Calculated properties

| formula | symmetry | system | method | result |
|---|---|---|---|---|
| Ag₂CuAl₂ | R3m | neutral Cu monovacancy, supercell of 35 atoms | HLE17 | density of states within about 0.4 eV of the Fermi energy 0.308 states/eV per atom |
| NbVB | I4/mmm | (100) surface, 6.6 Å film | HSE | density of states within about 0.2 eV of the Fermi energy 0.542 states/eV per atom |
| (112̄0) Pb₃CdSnS₅ surface | R3m | t_film = 4.1 Å | vdW-DF2 | conduction band minimum below the vacuum level 3.55 eV |
| (1 0 1) Ti₂WSi₂ surface | P4/mbm | t_film = 10.6 Å | r²SCAN | surface energy 2.63 J/m^2 |